Calculated properties

nickel monosilicide, film, in (001) orientation,, approximately 11 Å thick by PBEsol → density of states within about 0.2 eV of the Fermi level 0.405 states/eV per atom
Pb2STe [R-3m], (11-20)-oriented surface, t_film = 4.4 Å by HSE06 → ionization potential 5.20 eV
TiHfMg4O8 [P222_1], neutral vacant O site (site 2 of 4), 28-atom cell, μ_i = μ_i(pure element) by PBEsol → formation energy 6.46 eV
platinum [Fm-3m], (110)-oriented surface, t_film = 7.0 Å by MACE-MPA-0 (machine-learned potential) → surface energy 1.97 J/m2 [measured: Pt (Fm-3m): mean surface energy 2.28 J/m² (polycrystal)]